Compound & Space group & System & Method & Remark & Result \\
\hline
WVSi & I4mm & - & revTPSS & - & density of states within about 0.2 eV of the Fermi energy 0.802 states/eV per atom; avg. Fermi velocity vF 3.710 10⁵ m/s \\
L12 ZrIr3 & Pm-3m & +1% biaxial strain in the (001) plane & GGA-PBE & - & density of states within about 0.2 eV of the Fermi energy 0.717 states/eV per atom; avg. Fermi velocity vF 4.966 10⁵ m/s; strain energy 3.787 meV per atom; average of the two in-plane principal stresses (tension taken as positive) 3.827 GPa \\
ordered Ta₀.₆Nb₀.₄N & Amm2 & -1% biaxial strain in the (001) plane & r²SCAN & - & density of states within about 0.2 eV of the Fermi energy 0.035 states/eV per atom; strain energy 5.505 meV per atom; average of the two in-plane principal stresses (tension taken as positive) -8.319 GPa \\
NiPd₂Rh & Pmm2 & - & optB88-vdW & - & density of states within about 0.2 eV of the Fermi energy 1.672 states/eV per atom; avg. Fermi velocity vF 2.308 10⁵ m/s; spin polarization P close to the Fermi level -14.81 %; maximum site-projected spin moment 0.733 μB \\
cobalt monoboride & Pnma & -0.8% biaxial strain in the (001) plane & LDA & doubtful & density of states within about 0.2 eV of the Fermi energy 0.144 states/eV per atom \\
GaAuSeTe & P-6m2 & on the lattice of InGaSeTe & PBE+D3(BJ) & - & density of states within about 0.2 eV of the Fermi energy 0.357 states/eV per atom \\
VMoS₄ & P-6m2 & - & LDA & - & density of states within about 0.2 eV of the Fermi energy 0.514 states/eV per atom; maximum site-projected spin moment 0.000 μB \\
NbVCN & R3m & -2.4% biaxial strain in the (0001) plane & PBE+D2 & - & density of states within about 0.2 eV of the Fermi energy 0.422 states/eV per atom; avg. Fermi velocity vF 4.748 10⁵ m/s \\
Sn₂GaAu₂Sb & P-4m2 & - & GGA-PBEsol & doubtful & density of states within about 0.2 eV of the Fermi energy 0.502 states/eV per atom \\
platinum digermanide & Pnnm & +1% biaxial strain in the (100) plane & GGA-PBE & - & density of states within about 0.2 eV of the Fermi energy 0.382 states/eV per atom; strain energy 1.511 meV per atom; average of the two in-plane principal stresses (tension taken as positive) 1.239 GPa \\
Ga₂NP & P3m1 & at 10 GPa & LAK & - & density of states within about 0.2 eV of the Fermi energy 0.042 states/eV per atom \\
NiFeTe₂ & P-3m1 & - & GGA-PBE & - & density of states within about 0.2 eV of the Fermi energy 0.940 states/eV per atom; avg. Fermi velocity vF 3.037 10⁵ m/s \\
WCu₂Li₂S₄ & I-42m & - & r²SCAN & - & density of states within about 0.2 eV of the Fermi energy 0.795 states/eV per atom \\
LaNi2Ge2 & I4/mmm & - & LDA & - & density of states within about 0.2 eV of the Fermi energy 0.792 states/eV per atom \\
Zn₂SbBr & P3m1 & - & GGA-PBEsol & - & density of states within about 0.2 eV of the Fermi energy 0.163 states/eV per atom \\
NbBiPb₂O₆ & P4/mmm & - & LDA & - & density of states within about 0.2 eV of the Fermi energy 0.214 states/eV per atom \\
WC-type molybdenum mononitride & - & - & PBE+D3(BJ) & - & density of states within about 0.2 eV of the Fermi energy 0.545 states/eV per atom; avg. Fermi velocity vF 6.254 10⁵ m/s; energy per atom referenced to the P63mc structure 101.6 meV per atom \\
BiAl₂Ni₆Sb & Pmm2 & on the lattice of Ni6In2BiSb & r²SCAN & - & density of states within about 0.2 eV of the Fermi energy 0.594 states/eV per atom \\
NbWSi4 & Amm2 & +2.4% biaxial strain in the (010) plane, other dimensions held & r²SCAN & - & density of states within about 0.2 eV of the Fermi energy 0.545 states/eV per atom; average of the two in-plane principal stresses (tension taken as positive) 9.332 GPa \\
NaAs & P4/mmm & - & GGA-PBE & - & density of states within about 0.2 eV of the Fermi energy 0.357 states/eV per atom \\
CuNi & P-6m2 & - & WC & doubtful & density of states within about 0.2 eV of the Fermi energy 0.821 states/eV per atom \\
Y₂PCl₃ & P4/mmm & +1.5% biaxial strain in the (100) plane & LDA & doubtful & density of states within about 0.2 eV of the Fermi energy 0.258 states/eV per atom \\
MoTiGe₂Si₂ & C2 & - & GGA-PBE & - & density of states within about 0.2 eV of the Fermi energy 0.455 states/eV per atom \\
NiRu₃ & Pmmm & at 2.5 GPa & GGA-PBEsol & - & density of states within about 0.2 eV of the Fermi energy 1.194 states/eV per atom; avg. Fermi velocity vF 3.809 10⁵ m/s \\
Sn₄Cu₂AuCo & P3m1 & at 1.5 GPa & LDA & - & density of states within about 0.2 eV of the Fermi energy 0.386 states/eV per atom \\
TiNbGe2 & Cmmm & at 10 GPa & r²SCAN & - & density of states within about 0.2 eV of the Fermi energy 0.434 states/eV per atom; avg. Fermi velocity vF 4.619 10⁵ m/s \\
PdNi3GeSi3 & Pm & +1% uniaxial strain along [010] & r2SCAN+rVV10 & - & density of states within about 0.2 eV of the Fermi energy 0.312 states/eV per atom \\
Nb₄CN₃ & Cmmm & +3% shear strain between [001] and [100] & LAK & - & density of states within about 0.2 eV of the Fermi energy 0.363 states/eV per atom \\
HfSi & P63/mmc & at 1.5 GPa & GGA-PBE & doubtful: the k-mesh, or the interpolation on it, may be too coarse & density of states within about 0.2 eV of the Fermi energy 0.331 states/eV per atom; avg. Fermi velocity vF 4.696 10⁵ m/s \\
NbSSe & - & two-dimensional (2D) nanosheet & revPBE & - & density of states within about 0.2 eV of the Fermi energy 0.948 states/eV per atom \\
Fe₂BiSbO₆ & Cm & -2% biaxial strain in the (100) plane & GGA-PBE & doubtful & density of states within about 0.2 eV of the Fermi energy 0.174 states/eV per atom; spin polarization P close to the Fermi level -18.86 % \\
ordered NiGe₀.₂₅Si₀.₇₅ & Pm & -1.5% biaxial strain in the (001) plane & GGA-PBE & - & density of states within about 0.2 eV of the Fermi energy 0.289 states/eV per atom; strain energy 5.411 meV per atom; average of the two in-plane principal stresses (tension taken as positive) -4.514 GPa \\